Calculations on palladium platinum selenide (PdPtSe2) in Pmmm (at the lattice parameters of PdPtS2) with DFT-PBEsol yield a theoretical energy gap of 0.0 eV. Calculations on Sr3BAsO3 in P6_3/mmc (at the lattice parameters of Ca3BAsO3) with DFT (LDA) yield a theoretical energy gap of 2.0 eV.